DFT-PBEsol gives tetragonal CuAuHgSiSe$_4$ (I-4) (remark: doubtful: the cell and its end members may not have kept one structure) an energy of mixing ΔE$_{mix}$ (reference states: Cu$_2$HgSiSe$_4$ and Au$_2$HgSiSe$_4$, both in space group I-42m) of -1.120 meV/atom.